Simulation summary

HSE06 hybrid DFT gives a Fe dopant on a Ru site ($\mathrm{Fe_{Ru}}$) in Ru$_{2}$Co [P$\bar{3}$m1] (1 in every 18 substituted) (remark: doubtful) a total magnetization of the cell of 34.04 Bohr magnetons.
TM predicts that a neutral Pt vacancy defect ($\mathrm{Vac_{Pt}}$) in SrPtO$_{3}$ [Cmcm] (30-atom host supercell) has a total magnetization of the cell of 4 Bohr magnetons and a max. atomic spin moment m$_{s}$ of 0.417 Bohr magnetons.
DFT (PBEsol) gives a N dopant on an O site ($\mathrm{N_{O}}$) (next to 1 Ti) in potassium dititanate [C2/m] (1 in every 20 substituted) a total magnetization of the cell of 1 Bohr magnetons and a max. atomic spin moment m$_{s}$ of 0.586 Bohr magnetons.
DFT (PBEsol) gives a neutral Rb vacancy defect ($\mathrm{Vac_{Rb}}$) (site 1 of 2) in Rb$_{4}$Zn$_{2}$PbSn [Amm2] (32-atom host supercell) (remark: doubtful: the moment doesn't fit the electron count, so bands are partly filled on this k-mesh) a total magnetization of the cell of 0.736 Bohr magnetons and a max. atomic spin moment m$_{s}$ of 0.055 Bohr magnetons.
DFT (PBEsol) gives a neutral In vacancy in Mn2Pd4InSn [R-3m] (32-atom cell) (remark: doubtful) a total magnetization of the cell of 33.63 Bohr magnetons.
WC predicts that a Ni dopant on a Mn site ($\mathrm{Ni_{Mn}}$) in Rb$_{2}$MnF$_{5}$ [P4/mmm] (1 in every 4 substituted) (remark: doubtful: the moment doesn't fit the electron count, so bands are partly filled on this k-mesh) has a total magnetization of the cell of 2.829 Bohr magnetons and a max. atomic spin moment m$_{s}$ of 3.257 Bohr magnetons.
r2SCAN+rVV10 gives a C dopant on an O site ($\mathrm{C_{O}}$) (site 3 of 4) in NbVO$_{5}$ [Pnma] (1 in every 20 substituted) a total magnetization of the cell of 2 Bohr magnetons and a max. atomic spin moment m$_{s}$ of 0.880 Bohr magnetons.
mTASK predicts that a neutral Al vacancy in AuAlS2 [P42/m] (32-atom cell) has a total magnetization of the cell of 2.999 Bohr magnetons and a max. atomic spin moment m$_{s}$ of 0.388 Bohr magnetons.
DFT-LDA gives a Re dopant on a Zn site ($\mathrm{Re_{Zn}}$) in ilmenite-type zinc metastannate (1 in every 8 substituted) a total magnetization of the cell of 3 Bohr magnetons.
r2SCAN+D3(BJ)-ATM predicts that a neutral O vacancy in NbOBrI2 [C2] (30-atom cell) has a total magnetization of the cell of 2 Bohr magnetons.
EV93 predicts that Be substituting for Si (site 2 of 3) in open-framework Si (Si24) [Cmcm] (1.67% Be) has a total magnetization of the cell of 0.023 Bohr magnetons and a max. atomic spin moment m$_{s}$ of 0.000 Bohr magnetons.
HSE12 predicts that neutral N in an interstitial position ($\mathrm{N_{i}}$) in Mg$_{14}$MnGa [P$\bar{6}$m2] (48-atom host supercell) (remark: doubtful) has a total magnetization of the cell of 12.9 Bohr magnetons.
r2SCAN+D4 predicts that a neutral Cd vacancy defect ($\mathrm{Vac_{Cd}}$) (site 4 of 5) in Cd$_{5}$HgS$_{4}$Se$_{2}$ [P3m1] (36-atom host supercell) (remark: doubtful: the moment doesn't fit the electron count, so bands are partly filled on this k-mesh) has a total magnetization of the cell of 1.556 Bohr magnetons and a max. atomic spin moment m$_{s}$ of 0.258 Bohr magnetons.
r2SCAN+D4 gives Te substituting for I in SbSeI [P21/c] (1 in 12) (remark: doubtful) a total magnetization of the cell of 1 Bohr magnetons and a max. atomic spin moment m$_{s}$ of 0.384 Bohr magnetons.
vdW-DF-cx gives a F dopant on an O site ($\mathrm{F_{O}}$) (next to 1 Ge and 1 Si) in GeSiN$_{2}$O [Pc] (1 in every 8 substituted) a total magnetization of the cell of 1 Bohr magnetons and a max. atomic spin moment m$_{s}$ of 0.445 Bohr magnetons.
r2SCAN+rVV10 gives a Ni dopant on a Ga site ($\mathrm{Ni_{Ga}}$) (6-fold site) in monoclinic gallia (12.5% Ni substitution) a total magnetization of the cell of 1 Bohr magnetons and a max. atomic spin moment m$_{s}$ of 0.881 Bohr magnetons.
BEEF-vdW gives a Pd dopant on a Lu site ($\mathrm{Pd_{Lu}}$) in M'-lutetium tantalate (1 in every 4 substituted) a total magnetization of the cell of 1 Bohr magnetons and a max. atomic spin moment m$_{s}$ of 0.575 Bohr magnetons.
DFT-LDA predicts that an In dopant on a Ge site ($\mathrm{In_{Ge}}$) (site 1 of 2) in germanium(IV) sulfide [Fdd2] (1 in every 12 substituted) has a total magnetization of the cell of 1 Bohr magnetons and a max. atomic spin moment m$_{s}$ of 0.145 Bohr magnetons.
r2SCAN+D3(BJ) predicts that a Ti dopant on a Bi site ($\mathrm{Ti_{Bi}}$) in Bi$_{2}$Ge$_{3}$O$_{9}$ [P6$_{3}$/m] (1 in every 4 substituted) has a total magnetization of the cell of 1 Bohr magnetons and a max. atomic spin moment m$_{s}$ of 0.682 Bohr magnetons.
r2SCAN meta-GGA gives a Na dopant on an Al site ($\mathrm{Na_{Al}}$) in calcium titanate-type magnesium aluminum oxide (25% Na substitution) a total magnetization of the cell of 2 Bohr magnetons and a max. atomic spin moment m$_{s}$ of 0.619 Bohr magnetons.
OFR2 predicts that a Be dopant on an Al site ($\mathrm{Be_{Al}}$) in delafossite copper(I) aluminate [R$\bar{3}$m] (1 in every 7 substituted) has a total magnetization of the cell of 1 Bohr magnetons and a max. atomic spin moment m$_{s}$ of 0.128 Bohr magnetons.
DFT-LDA gives a Pd dopant on a Ru site ($\mathrm{Pd_{Ru}}$) in RuTlF$_{6}$ [R$\bar{3}$] (1 in every 4 substituted) a total magnetization of the cell of 8 Bohr magnetons and a max. atomic spin moment m$_{s}$ of 1.829 Bohr magnetons.
DD-RSH-CAM gives an As dopant on a Se site ($\mathrm{As_{Se}}$) (site 2 of 2) in thallium(III) selenide [P$\bar{1}$] (1 in every 18 substituted) a total magnetization of the cell of 0.995 Bohr magnetons and a max. atomic spin moment m$_{s}$ of 0.257 Bohr magnetons.
r2SCAN meta-GGA gives a neutral Ag vacancy (site 2 of 2) in LiAg2BiCl6 [R3] (30-atom cell) a total magnetization of the cell of 1 Bohr magnetons and a max. atomic spin moment m$_{s}$ of 0.148 Bohr magnetons.